First-principles data

Cr2Ba2OSe2F2 (I4/mmm) was studied in DFT-r2SCAN, where its Neel temperature equals 247 K and its mean field temperature equals 567 K. A vanadium-on-magnesium substitution in GaScMgO4 (Imma) (at the allowed chemical potentials that minimize its formation energy) was studied in r2SCAN with HSE06 band edges, where its formation energy with Fermi level at valence band top (charge +3) equals -6.51 eV, its formation energy with Fermi level at valence band top (charge +2) equals -5.55 eV, its formation energy with Fermi level at valence band top (charge +1) equals -3.36 eV, its formation energy with Fermi level at valence band top (charge 0) equals 0.29 eV and its formation energy with Fermi level at valence band top (charge -1) equals 5.77 eV. Within r2SCAN + SOC, V2NiS4 (C2/m) is found to have an orbital moments (spins along [−0.03 0 1], Ni) of 0.073 μB and an orbital moments (spins along [−0.03 0 1], V) of -0.025 μB. Ga12Te88 glass was studied in r2SCAN+rVV10, where its formation energy equals -0.004 eV/atom.